Computed values

SrZrPd2 in P4/mmm, #123, -1.5% biaxial strain in the (001) plane, other dimensions held; HSE06; lowest optical-branch frequency at the BZ center (negative for an imaginary mode) 64.56 1/cm
BaHfIrAl in F-43m, #216; vdW-DF-C09; cell volume per atom 20.1 A^3/atom
Cs4Br3I in Cmmm, #65; r²SCAN; density ρ 3.623 g/cm3; average nearest-neighbor distance ⟨d_NN⟩ 3.677 Å; lattice parameter a 10.52 Å; unit cell dimension b 14.88 Å; unit cell dimension c 5.259 Å; average distance from the Cs site to its 6 nearest neighbors 3.720 Å
PbSn2ZnSe4 in Cm, #8; GGA-PBEsol; hole conductivity effective mass (directional harmonic mean) 0.270 mₑ; shear modulus (VRH average) 15.43 GPa; Hill Young's modulus E_H 39.83 GPa; highest Γ-point phonon frequency of the simulation cell 220.0 1/cm; Poisson's ratio (Voigt–Reuss–Hill average) 0.291; polycrystalline longitudinal sound velocity 2.856 km/s